With r²SCAN+rVV10, we obtain for a slab model of the orthorhombic Pca21 ZrO2 (011) surface (free-standing, 8 cation layers) (ε_biaxial = +1.5%, bare slab, polar axis ∥ [001], +/− faces defined by as-cut P) (remark: not checked against measurements) an in-plane stress σ along the 5.35 Å cell vector (bulk reference at the same strain, + tensile, − compressive) of 5.43 GPa, an in-plane σ_bulk perpendicular to the 5.35 Å cell edge at the same strain (σ > 0 in tension) of 4.62 GPa and an absolute in-plane shear stress of the equally strained bulk along the 5.35 Å lattice vector of 0.01 GPa.